| crystal | symmetry | system | functional | remark | result |
|---|---|---|---|---|---|
| bare C54-TiSi2(001) | - | C atom (bonded to H, O and 2 C) of intact adsorbed iPrOH, coverage 0.64 per nm² | PBEsol ΔSCF on r²SCAN+rVV10 geometries | its lab check passed, but had no case like this; the thin slab distorts; the surface is metastable, as it has a lower form | core-level C 1s binding energy (from the Fermi level, calibrated to one measured line) 287.44 eV |
| adsorbed AlH(CH₃)I on Al-terminated θ-CuAl₂(001) | - | - | detailed balance with unit sticking on optB88-vdW//rev-vdW-DF2 | the same calculation in rev-vdW-DF2 missed its lab check on binding energies | log10 of the desorption rate constant in s⁻¹ (200 °C) -2.1; log10 of the desorption rate constant in s⁻¹ (300 °C) 1.3; log10 of the desorption rate constant in s⁻¹ (400 °C) 3.6 |
| (Ca, Zr)-codoped w-AlN with Ca on 16.7% and Zr on 16.7% of cation sites | - | (0001) film, in-plane biaxial strain +1%, a single quasi-random Al₃₂Ca₈Zr₈N₄₈ configuration | r²SCAN | the same calculation in r2SCAN+rVV10 missed its lab check | optical permittivity perpendicular to c 5.09; optical permittivity along c 5.25 |
| a-In-Ga-O (cation ratio In:Ga = 1:5) | - | O atom (bonded to 3 Ga; 2.95 Å from the defect) at interstitial H (charge -1; as H on metal; nearest metals Ga at 1.7 Å, In at 2.0 Å, Ga at 3.1 Å, Ga at 3.2 Å and Ga at 3.2 Å) | r²SCAN | not checked against measurements; a learned potential made the glass; usually not the lowest form at this charge; includes a lasting rearrangement of the glass; without the cell's charged background, about 0.2 eV higher per unit of positive charge; with the core hole its sign may differ | initial-state O 1s binding-energy shift (relative to its element's mean in the defect-free film) -0.49 eV; initial-state O 1s binding-energy shift (relative to the same atom without the defect) -0.31 eV |
| cuprite (red copper oxide) | - | As dopant on an O site | r²SCAN with HSE06 band edges | this method missed its lab check on levels | zero phonon line (hole capture at charge -1) 1.29 eV; relaxation energy (hole capture at charge -1) 0.20 eV; mean phonon energy (hole capture at charge -1) 20 meV; classical barrier to nonradiative capture (hole capture at charge -1) 1.47 eV; emission width at 300 K (hole capture at charge -1) 0.25 eV |
| isolated S⁰–W⁰ atom pair | - | lowest potential curve found, separated-atom asymptote set to zero | scalar-relativistic LDA | not checked against measurements; lacks spin-orbit coupling, which matters here | interaction energy (1.5 Å apart) 6.010 eV; interaction energy (1.6 Å apart) 0.565 eV; interaction energy (1.8 Å apart) -4.837 eV; interaction energy (2 Å apart) -6.261 eV |
| magnesium copper silicide Mg₂Cu₃Si | P6₃/mmc, #194 | - | RPBE | not checked against measurements | electron-phonon coupling constant λ 0.215; transport electron-phonon coupling constant λ_tr (along a) 0.212; transport electron-phonon coupling constant λ_tr (along c) 0.197; logarithmic average phonon energy ω_log 21.4 meV |
| H₂O* dissociation to OH* + H* on the (110) face of the γ phase of TiAl, Al-terminated | - | - | harmonic transition-state theory on rev-vdW-DF2 | this method missed its lab check on barriers | log10 of the forward rate constant in s⁻¹ (200 °C) 9.9; log10 of the forward rate constant in s⁻¹ (300 °C) 10.2; log10 of the forward rate constant in s⁻¹ (400 °C) 10.4; log10 of the backward rate constant in s⁻¹ (300 °C, per site at unit coverages) -0.5; log10 of the reaction probability per collision from the gas (300 °C) -0.4 |